Calculated properties

Zr₆Ge₂B [P-62m] by DFT (r2SCAN) -> ω_p 2.75 eV, root-mean-square Fermi velocity 2.76 ×10⁵ m/s, ρλ 20.2 ×10⁻¹⁶ Ω m², ω_p,min 1.98 eV, maximum plasma frequency 3.86 eV, product of resistivity and electron mean free path along the most favourable axis 11.3 ×10⁻¹⁶ Ω m²